* BC8 carbon, -1.2% biaxial strain parallel to (110): PBE0@PBE calculated band gap 4.2 eV; vs lab value: unstrained C (diamond II, Fd-3m): band gap 5.47 eV
* trigonal Mo₂W₂S₇Se (P3m1, #156), under 1.5 GPa: DFT-LDA calculated band gap 0.7 eV
* 2H-tungsten diselenide, [11̄00] axis strained uniaxially by +0.8%: GW (G₀W₀@PBE) calculated band gap 1.2 eV; vs lab value: unstrained WSe2 (2H, P63/mmc): band gap 1.2 eV (bulk, indirect)
* trigonal PbSi₇C₈ (P3m1, #156), [0001] axis strained uniaxially by -1%: GFN1-xTB (tight binding) calculated band gap 1.4 eV
* cubic BaTiO3 (Pm-3m): DFT (PBE) calculated band gap 1.8 eV; vs lab value: band gap 3.41 eV (thermal gap from high-temperature equilibrium conductivity (above 600 C), conductivity minimum vs PO2)
* tetragonal strontium bismuth titanium oxide SrBi₂TiO₆ (P4/mmm, #123): HSE06 hybrid DFT calculated band gap 0.0 eV
* Fe2Ge3Si (Fmm2), +1.5% shear strain between [001] and [010]: DFT (PBE) calculated band gap 0.0 eV
* orthorhombic intermetallic Ni₂GaBi (Pmn2₁, #31), +0.8% biaxial strain parallel to (001): DFT (PBE) calculated band gap 0.0 eV
* CdZn2Al2O6 (R3m): DFT (PBEsol) calculated band gap 0.6 eV
* rhombohedral lithium niobium bismuth oxide Li₂NbBiO₆ (R3, #146): HSE06 hybrid DFT calculated band gap 2.9 eV
* monoclinic titanium tantalum silicide TiTaSi₄ (C2/m, #12), +1% biaxial strain parallel to (001): DFT (PBEsol) calculated band gap 0.0 eV
* hexagonal SnO₂ (tin dioxide) (P6₄22, #181): DFT (PBEsol) calculated band gap 2.0 eV; vs lab value: SnO2 (tetragonal): band gap 3.6 eV (bulk value)
* ZrPdS4 (P2/m): DFT-LDA calculated band gap 0.0 eV
* trigonal SnZrSSe₃ (P3m1, #156), -2.4% biaxial strain parallel to (0001): r2SCAN+D3(BJ) calculated band gap 0.6 eV
* zinc-blende cobalt mononitride, -3.6% [111] uniaxial strain, lateral dimensions fixed: r2SCAN meta-GGA calculated band gap 0.0 eV
* tetragonal Zr₆Ba₂BCl₁₇ (I4/m, #87): PBE0@PBE calculated band gap 2.4 eV